Calculations on the reaction OctSH → C8H17S* + H* (by S-H scission; OctSH = 1-octanethiol) on bare W(110) (1.48 nm² cell) with rev-vdW-DF2//r2SCAN+rVV10 (remark: not checked against measurements) yield a ΔE<sub>r</sub> for forming the adsorbed products from the non-interacting reactants of -3.70 eV.

With optB88-vdW//rev-vdW-DF2, we obtain for the reaction BHBr2* → BHBr* + Br* on Mo(321) (remark: not checked against measurements) a reaction energy for separately adsorbed reactants and products of -1.12 eV.